clean C54-TiSi2(001) slab, surface Ti atom (bonded to 8 Si, and to O of the adsorbate; 0.1 Å above the adsorbate-free surface's top heavy atom; one of 2 alike) beside intact adsorbed Ti(OiPr)4, surface coverage 0.64 nm⁻² by PBEsol ΔSCF on r2SCAN+rVV10 geometries (remark: its lab check passed, but had no case like this; the thin slab distorts; the surface is metastable, as it has a lower form) → Ti 2p3/2 binding energy shift relative to the substrate peak 0.83 eV
hydroxylated (001) surface of anatase TiO2 with 4.7 terminal OH groups per nm², Ti atom (in ClHOTi; bonded to O and Cl, and to 2 O of the surface) of the adsorbed product of the step (O)2TiCl2* + H2O → (O)2TiCl(OH)* + HCl (earlier: TiCl4 binds at O-H and loses Cl as HCl, then the grafted group loses Cl as HCl to another O-H), surface coverage 0.78 nm⁻² by PBEsol ΔSCF on r2SCAN+rVV10 geometries (remark: its lab check passed, but had no case like this; the real surface's full reconstruction is left out; the product may have lower forms; less sure for a transition metal in a compound) → Ti 2p3/2 binding energy shift relative to the substrate peak -0.39 eV
hydroxylated monoclinic ZrO2(001) surface (7.5 bridging OH/nm²), Ti atom (in C9H21O3Ti; bonded to 3 O, and to 3 O of the surface) of the adsorbed product of the step O-H* + Ti(OiPr)4 → O-Ti(OiPr)3* + iPrOH, surface coverage 0.93 nm⁻² by HSE06 ΔSCF on r2SCAN+rVV10 geometries (remark: not checked against measurements; the product may have lower forms; less sure for a transition metal in a compound) → core-level Ti 2p3/2 binding-energy shift (relative to Ti bonded to 4 O in gaseous Ti(OiPr)4) 0.27 eV
pristine TiN(100), surface Ti atom (bonded to 5 N, and to I of the adsorbate; 0.1 Å below the adsorbate-free surface's top heavy atom; one of 2 alike) beside the adsorbed product of the step SiH2I2 → SiH2I* + I*, surface coverage 0.86 nm⁻² by RPBE ΔSCF on r2SCAN+rVV10 geometries (remark: its lab check passed, but had no case like this; the program warned about the relaxation's electronic state; the product may have lower forms) → Ti 2p3/2 binding energy shift relative to the substrate peak 0.17 eV